{"compound": "Sc2PAs", "space_group": "R-3m", "method": "r²SCAN-L", "density of states within about 0.2 eV of the Fermi level [states/eV per atom]": 0.117}
{"compound": "Pd3W", "space_group": "P6_3/mmc, No. 194", "method": "GGA-PBEsol", "elastic constant C33 [GPa]": 446.4, "elastic constant C44 [GPa]": 78.14, "Poisson's ratio (Hill average)": 0.326, "longitudinal speed of sound in a polycrystal [km/s]": 5.188, "transverse speed of sound in a polycrystal [km/s]": 2.637, "elastic Debye temperature [K]": 359.9}
{"compound": "Hg3CdZn2O6", "space_group": "P1, No. 1", "method": "PBEsol+D3(BJ)", "remark": "doubtful: it includes the strain energy of another functional's geometry", "formation energy [eV per atom]": -0.8}
{"compound": "HfTi2In3", "space_group": "P-3m1", "method": "GGA-PBEsol", "bulk modulus [GPa]": 98}